We ran scalar-relativistic Hartree-Fock on a free pair of neutral beryllium and zinc atoms (lowest electronic state found, classical scattering by the repulsive part of the potential, by centre-of-mass energy) (remark: not checked against measurements) and found that its cross section for momentum transfer at an energy of 100 eV is 1.80 Å², its cross section for momentum transfer at an energy of 300 eV is 0.952 Å², its cross section for momentum transfer at an energy of 1000 eV is 0.396 Å² and its cross section for momentum transfer at an energy of 3000 eV is 0.156 Å².
We ran scalar-relativistic PBE0 on a free pair of neutral potassium and selenium atoms (lowest electronic state found, classical scattering by the repulsive part of the potential, by centre-of-mass energy) (remark: not checked against measurements) and found that its cross section for momentum transfer at an energy of 100 eV is 4.02 Å², its cross section for momentum transfer at an energy of 300 eV is 2.36 Å², its cross section for momentum transfer at an energy of 1000 eV is 1.14 Å² and its cross section for momentum transfer at an energy of 3000 eV is 0.554 Å².
When an isolated pair of neutral Mo and I atoms (lowest electronic state found, classical scattering by the repulsive part of the potential, by centre-of-mass energy) is calculated with scalar-relativistic Hartree-Fock (remark: not checked against measurements), the cross section for momentum transfer at an energy of 100 eV is 5.85 Å², the cross section for momentum transfer at an energy of 300 eV is 3.62 Å², the cross section for momentum transfer at an energy of 1000 eV is 1.95 Å² and the cross section for momentum transfer at an energy of 3000 eV is 1.05 Å².
We ran scalar-relativistic MP2 on a free pair of neutral zinc and iodine atoms (lowest electronic state found, classical scattering by the repulsive part of the potential, by centre-of-mass energy) (remark: not checked against measurements) and found that its cross section for momentum transfer at an energy of 100 eV is 4.49 Å² and its cross section for momentum transfer at an energy of 300 eV is 2.88 Å².